Computed values

formula	space group	case	functional	mean outward displacement of first-shell atoms from the defect site [Å]	largest host-atom relaxation distance [Å]
WMoN2	P3m1	neutral N vacancy (next to 1 Mo and 3 W), 36-atom cell	PBEsol	-0.102	0.198
GeO2	Pa-3	neutral O vacancy, 24-atom cell	PBE	0.003	0.311
silver aluminum telluride (AgAlTe$_{2}$)	R$\bar{3}$m	neutral Te-site vacancy, 28-atom supercell	PBEsol	-0.648	1.801
BaSrCd$_{4}$As$_{4}$	P$\bar{3}$m1	neutral Ba on the Cd site (site 1 of 2), 30-atom supercell	r2SCAN	0.232	0.262
Ta$_{2}$NbN$_{3}$	P3	neutral Nb-site vacancy (3-fold site), 36-atom supercell	r2SCAN	0.031	0.038
HfWO$_{5}$	Pm	neutral O-site vacancy (site 3 of 5), 28-atom supercell	PBEsol	0.256	0.915
CaAgAs	P31m	neutral As-site vacancy (next to 6 Ag and 3 Ca), 27-atom supercell	r2SCAN	-0.116	0.154
Ag1 As2 Cu1 S2	Pmn2₁	neutral Ag monovacancy (VAg), cell size N_atoms = 24	PBE	-0.173	0.230
wurtzite CdTe	P63mc	neutral Cd vacancy, 36-atom cell	r2SCAN	-0.202	0.252
W$_{4}$Mo$_{3}$	I4/mmm	neutral W-site vacancy (next to 4 Mo and 4 W), 35-atom supercell	r2SCAN	-0.021	0.025
PbCdSeTe	R3m	neutral Te on the Cd site, 28-atom supercell	r2SCAN	0.113	0.152
CuAu-I ordered InGaAs$_{2}$	P$\bar{4}$m2	neutral In on the Ga site, 32-atom supercell	PBE	0.129	0.129
TaNbCN	Pmm2	neutral C-site vacancy, 32-atom supercell	r2SCAN	0.046	0.054
Au$_{2}$Ag	P$\bar{3}$m1	neutral Au-site vacancy, 27-atom supercell	PBEsol	-0.049	0.055
LiRhAl$_{2}$	Fm$\bar{3}$m	neutral Rh-site vacancy, 32-atom supercell	r2SCAN	0.056	0.056
Li$_{2}$Pd$_{4}$ZnSn	R$\bar{3}$m	neutral Pd on the Zn site, 32-atom supercell	PBEsol	0.068	0.093
tungsten trioxide (WO$_{3}$)	Pm$\bar{3}$m	neutral W-site vacancy, 32-atom supercell	PBEsol	0.027	0.027
dreyerite (bismuth vanadate)	-	neutral vanadium-site vacancy, 36-atom supercell	PBE	0.352	0.570
ScPb2TaO6	Amm2	neutral Pb vacancy, 30-atom cell	PBEsol	0.240	0.648
Mg$_{2}$SSe	P$\bar{4}$m2	neutral Mg-site vacancy, 32-atom supercell	PBE	0.033	0.142
GeSi$_{3}$O$_{8}$	C2/m	neutral Si-site vacancy (site 1 of 2), 36-atom supercell	PBE	0.138	0.221
TiTaAl6	Cmmm	neutral Ta vacancy, 32-atom cell	PBEsol	-0.013	0.130
Au2ClBr	I41md	neutral Au-on-Cl antisite, under -2.4% of biaxial strain in the (001) plane, 32-atom cell	PBE	-0.262	1.056
In2Al2P3As	Pm	neutral Al vacancy (next to 1 As and 3 P), 32-atom cell	PBEsol	-0.565	2.163